ωB97M-V//PBE0-D3(BJ) run on the gas-phase reaction Si(CH3)3(N(C(CH3)(NCH(CH3)2))(CH(CH3)2)) → Si(CH3)3(N(C(CH3)(NCHCH3))(CH(CH3)2)) + CH3 (remark: not checked against measurements) finished: reaction enthalpy at 298 K = 312.8 kJ mol⁻¹
CCSD(T)//PBE0-D3(BJ) run on gas-phase reaction GeMe3(NEt2) → GeMe3(NHEt) + C2H4 (remark: not checked against measurements) finished: reaction enthalpy at 298 K = 69.8 kJ mol⁻¹